First-principles data

LDA gives Ag2 As1 S2 Se2 Zn1 (space group C2, #5) (remark: doubtful: it includes the strain energy of another functional's geometry) a ΔE_mix vs. I4̄ Ag₂ZnAsS₄ and I4̄ Ag₂ZnAsSe₄ of 2.952 meV atom⁻¹.